Computed values

Hf2Fe3Ir (P63/mmc), (10-10)-oriented surface by r2SCAN (remark: on (10−10), with the saddle 0.85 eV below the gas) → activation barrier Ea for dissociative adsorption of H2O(g) calculated with the r2SCAN functional 0.00 eV